- Fe$_3$GeTe$_2$ (P6$_3$/mmc), 2D form, N = 2 layers: HSE06+D3(BJ) (remark: doubtful: the cells may be in different spin or electronic states, so their differences needn't come from the stated change) net magnetic moment μ 1.32 Bohr magnetons per atom
- SrReF$_6$ (Fm-3m): HISS net magnetic moment μ 0.38 Bohr magnetons per atom
- Pt3Ni (Pmmm), (110) surface, 8.8 Å film: r²SCAN net magnetic moment μ 0.54 Bohr magnetons per atom
- PtNiO$_2$ (R-3m), (11-20) surface plane, d$_{slab}$ = 4.3 Å: HSE06 (remark: not the ground state) net magnetic moment μ 0.31 Bohr magnetons per atom
- TiMnCrO$_6$ (P312): PBEsol+SOC (remark: not the ground state) net magnetic moment μ 0.56 Bohr magnetons per atom
- TiCo$_2$Si, (110) surface slab, about 8 Å thick, with nickel in place of the outermost cobalt: HSE06 (remark: doubtful) net magnetic moment μ 0.26 Bohr magnetons per atom
- NaNdSe$_2$ (R-3m): r²SCAN (remark: doubtful: the cell isn't fully relaxed) net magnetic moment μ 0.75 Bohr magnetons per atom
- BaCoGe (P4/nmm): PBEsol net magnetic moment μ 0.05 Bohr magnetons per atom
- ZrCoHg (P-62m): LDA (remark: doubtful) net magnetic moment μ 0.00 Bohr magnetons per atom
- Sc$_2$V$_2$O$_7$ (C2/m): r²SCAN+D3(BJ) net magnetic moment μ 0.18 Bohr magnetons per atom
- Ru$_3$Co$_2$Ni$_2$ (Cm): HSE06 net magnetic moment μ 1.30 Bohr magnetons per atom
- TiTaO$_4$ (P2/c), (001) surface plane, d$_{slab}$ = 5.0 Å: PBEsol+U net magnetic moment μ 0.17 Bohr magnetons per atom